Computed values

Within hybrid DFT (HSE06), N on O's site in alpha-quartz SiO2 (P3221) (charge 0, spin 1/2, about C1 symmetry, nucleus: Si with 3 O at 1.61 to 1.62 Å and 1 N at 1.70 Å, 1.7 Å from the atom with the most spin, mean of 2 alike) (remark: the isotropic part lacks core polarization) is found to have an isotropic hyperfine interaction with the ²⁹Si nucleus of 38.4 MHz and an anisotropic ²⁹Si hyperfine constant b (A∥ = a + 2b) of -0.75 MHz.
An O atom (bonded to 2 Ga and 2 Zn; to 2 Ga and 1 Zn without the defect; 2.88 Å from the defect) at an O vacancy (charge 0; the missing O was bonded to 1 In, 1 Ga and 1 Zn; nearest metals In at 1.4 Å, Ga at 1.4 Å, Zn at 2.6 Å, Zn at 3.4 Å and Zn at 3.5 Å) in low-density a-InGaZnO4 (ρ = 5.24 g/cm³) was studied in LAK on r²SCAN geometries (remark: such values missed their lab check; a learned potential made the glass), where its ¹⁷O quadrupole coupling C_Q (eQV_zz/h) equals 3.42 MHz.
a freestanding (101)-oriented HfO2 thin film 8 cation layers thick, cut from the ferroelectric orthorhombic Pca2_1 phase (c as the polar axis, 1×2 slab, 1 O²⁻ removed from the negative side and placed on the positive side in each 73 Å² cell) was studied in r²SCAN+rVV10 (remark: not checked against measurements), where its average Bader charge per cation in cation layer 7 from the P+ surface equals 2.65 e and its average Bader charge per cation in cation layer 8 from the P+ surface equals 2.58 e.
Within r²SCAN ΔSCF, a tin-on-zinc substitution paired with a hydrogen interstitial in wurtzite zinc oxide (charge +1, atom: Sn with 3 O at 2.09 to 2.10 Å, part of the defect) (remark: such values missed their lab check, which had only other elements) is found to have a Sn 3d XPS chemical shift vs. Sn on the Zn site (q = +2) of -1.73 eV, an initial-state Sn 3d binding-energy shift with respect to the Sn_Zn defect with charge +2 of -1.55 eV and a final-state relaxation contribution to the Sn 3d BE shift (reference: Sn on the Zn sublattice at charge +2) of -0.18 eV.